Computed values

formula; functional; remark; single-path hopping rate in the most favorable direction at 100 °C [s⁻¹]; single-path hopping rate in the most favorable direction at 250 °C [s⁻¹]; single-path hopping rate in the most favorable direction at 400 °C [s⁻¹]
one Mn adatom on strained Au(111) (εxx = εyy = +3%); transition-state theory on PBEsol with r2SCAN+rVV10's prefactor; "not checked against measurements; only a scale, as the barrier is under 3 kT"; 2.6e+11; 5.2e+11; 7.7e+11